First-principles data

- rock-salt MgO with 1 Be for Mg in 16 formula units, (111) film at +2% biaxial strain, space group Cm, pseudocubic axes a ≤ b ≤ c, single domain at 0 K and fixed strain: PBEsol (remark: the same calculation in r2SCAN+rVV10 missed its lab check; r2SCAN+rVV10 misses the rise in permittivity seen in real (Be,Mg)O films) lowest principal static k-value 10.9, intermediate principal static relative permittivity 11.2, static dielectric constant εs (largest principal component) 11.5
- S substituting for Ni at the metastable form of the coincidence interface of NiAl(110) with N-terminated wurtzite AlN(000-1), 0.93 nm² of interface per solute atom, surface cell ratio 8:11, relative rotation 12.4°, residual AlN strain 3.7% / -2.7%: r²SCAN (remark: this method missed its lab check; an idealized interface, with no sites tried inside the AlN; the clean interface may be only metastable; a lower, rearranged form isn't counted; the conductor would break within itself first; the fracture surfaces are metastable; includes a transfer of charge that parted faces wouldn't have) free-surface minus interface segregation energy per solute atom (Rice-Wang, negative = embrittling), with the solute on the AlN fracture surface -1.48 eV, ΔW_sep (solute on the AlN fracture surface) -0.26 J m⁻²
- amorphous In-Ga-Zn oxide (In:Ga:Zn = 3:1:1), In atom (with a share of the trapped electrons; neighbours O at 2.08, 2.11 and 2.14 Å; nearest metal In at 2.76 Å; 1.56 Å from the defect) at an O vacancy holding one H (charge -1; as H on metal; the missing O was bonded to 2 In and 1 Zn; nearest metals In at 1.6 Å, In at 2.1 Å, In at 2.2 Å, Zn at 2.6 Å and Zn at 3.1 Å): LAK ΔSCF on r2SCAN geometries (remark: not checked against measurements; a learned potential made the glass; it may ionize in a larger cell; metals trap two of the electrons, and in HSE06 such forms are almost never as stable as charge +1; without the cell's charged background, about 0.2 eV higher per unit of positive charge) XPS chemical shift ΔEb of the In 3d level relative to its mean in the defect-free film -0.66 eV
- InGaZnO₄ (amorphous), Zn atom (bonded to 5 O; 3.94 Å from the defect) at interstitial H (charge -1; as a hydroxyl; nearest metals Ga at 2.5 Å, Zn at 2.7 Å, In at 3.0 Å, In at 3.2 Å and Zn at 3.6 Å): r²SCAN (remark: not checked against measurements; a learned potential made the glass; metals trap two of the electrons, and in HSE06 such forms are almost never as stable as charge +1; includes a lasting rearrangement of the glass; without the cell's charged background, about 0.2 eV higher per unit of positive charge; with the core hole its sign may differ) Zn 1s binding energy shift without final-state effects, relative to the Zn average in the defect-free film 0.44 eV, initial-state zinc 1s core-electron binding energy minus that of the same atom without the defect 0.55 eV
- antipolar o-HfO₂ (Pbca) with 6.25% of cation sites occupied by La and 6.25% by Nb, fully relaxed Hf₂₈La₂Nb₂O₆₄ supercell, one special quasi-random structure: r2SCAN+rVV10 (remark: not checked against measurements) shortest pseudocubic lattice parameter 5.031 angstrom, intermediate pseudocubic lattice constant 5.084 angstrom, longest cell edge in the pseudocubic setting 5.239 angstrom
- alumina (R3̄c, rhombohedral), corundum structure, uniaxial compression along [101̄0], all other stress components relaxed: RPBE compressive load per unit instantaneous area at 12% axial shortening 59.3 GPa, compressive load per unit instantaneous area at 14% axial shortening 72.4 GPa, compressive load per unit instantaneous area at 16% axial shortening 86.8 GPa, compressive load per unit instantaneous area at 18% axial shortening 102.3 GPa
- amorphous phase of Ta₃N₅, one H2O molecule, guest in the most stable position of one cell, its centre 2.43 Å from the nearest atom of the empty glass, nearest guest–host pair H–N at 1.54 Å: rev-vdW-DF2 on r2SCAN+rVV10 geometries (remark: not checked against measurements; a learned potential made the glass; for the intact gas, which may also react with the glass) solution energy (relative to the free gas, negative if bound) -1.25 eV
- the gas-phase dissociative electron attachment e⁻ + BMe2(NHtBu) → BMe2 + NHtBu⁻: r2SCAN-D4//ωB97X-D3(BJ) (remark: not checked against measurements) 0 K thermochemical threshold energy 4.50 eV
- CH₂C(CH₂)NH(ads) → CH₂C(CH₂)N(ads) + H(ads) on Si-terminated CoSi₂(111): harmonic transition-state theory on r2SCAN+rVV10//rev-vdW-DF2 (remark: the same calculation in rev-vdW-DF2 missed its lab check on barriers) base-10 logarithm of the forward reaction rate constant in s⁻¹ at 200 °C 3.8, base-10 logarithm of the forward reaction rate constant in s⁻¹ at 300 °C 5.4, base-10 logarithm of the forward reaction rate constant in s⁻¹ at 400 °C 6.5, log10(k_rev/s⁻¹) at 300 °C, per site at unit coverages 4.7
- am-SiO₂ with a surface OH concentration of 4.1 per nm², surface O atom (bonded to H and Si, and to Zr of the adsorbate; donating an H bond to O; 1.3 Å below the adsorbate-free surface's top heavy atom; one of 2 alike) beside intact adsorbed ZrCl4, 0.69 nm⁻² coverage: r2SCAN on r2SCAN+rVV10 geometries (remark: one small patch, and a learned potential made the glass; the surface is metastable, as it has a lower form) ground-state QTAIM charge of O -1.47 e, final-state partial charge on O from Bader analysis, including the charge of the core hole -0.89 e, spread of the O 1s initial-state shifts across like atoms (highest minus lowest) 0.20 eV
- gaseous AlBr3(CO), name: tribromo(carbonyl)aluminium: binary-encounter-Bethe (BEB) theory on Hartree-Fock orbitals with an ωB97M-V threshold (remark: not checked against measurements) rate coefficient for ionization by electron impact (Maxwell–Boltzmann distribution, k_BT_e = 2 eV) 3.8e-16 m³/s, rate coefficient for ionization by electron impact (Maxwell–Boltzmann distribution, k_BT_e = 3 eV) 3.5e-15 m³/s, rate coefficient for ionization by electron impact (Maxwell–Boltzmann distribution, k_BT_e = 5 eV) 2.4e-14 m³/s, rate coefficient for ionization by electron impact (Maxwell–Boltzmann distribution, k_BT_e = 10 eV) 1.2e-13 m³/s
- substrate-free Hf₀.₅Zr₀.₅O₂ film with a thickness of 8 cation layers, cut parallel to the (011) plane of the polar Pca21 crystal, polar axis c, Hf and Zr in alternate planes, at -3% biaxial strain, with 1 × (OH⁻ added on the positive face and H⁺ added on the negative face) per 35 Å² cell: PBEsol on r2SCAN+rVV10 geometries (remark: not checked against measurements; rough, as the bare film leaves this phase) E(products) − E(reactants) per pair of charges put on the faces when the bare slab takes up H₂O -0.480 eV